Calculated properties

According to PBEsol, rhombohedral Au3Na2KP2 [R-3m] has a modulus of rigidity (Hill average) of 13.96 GPa, a Young's modulus E in the Hill approximation of 37.04 GPa, an elastic stiffness coefficient c11 of 50.81 GPa, an elastic stiffness coefficient c12 of 26.45 GPa and an elastic stiffness coefficient c13 of 24.63 GPa.

According to mBJ, cubic GaAuScLi [F-43m] has an electron effective mass of 0.95 mₑ.